First-principles data

crystal; system; theory; remark; isotropic hyperfine parameter a for In-115 [MHz]; A_min(¹¹⁵In) (hyperfine principal value of smallest magnitude) [MHz]; principal value of A(¹¹⁵In) with the second-largest magnitude [MHz]; A_max(¹¹⁵In) (hyperfine principal value of largest magnitude) [MHz]
a-In-Ga-O (cation ratio In:Ga = 1:1); "In atom (neighbours O at 2.10, 2.19, 2.23, 2.27, 2.31, 2.49 and 2.62 Å; nearest metal Ga at 3.13 Å; 4.01 Å from the defect) at an O vacancy (charge +1; the missing O was bonded to 2 In and 1 Ga; nearest metals Ga at 2.0 Å, In at 2.1 Å, In at 2.2 Å, Ga at 3.7 Å and In at 3.7 Å)"; HSE06 on r2SCAN geometries; "not checked against measurements; a learned potential made the glass; this method's Ga and In couplings were 30 to 70% too small in two measured radicals; the isotropic part lacks core polarization; this form is never the stable one in HSE06"; 95.0; 94.0; 94.0; 97.0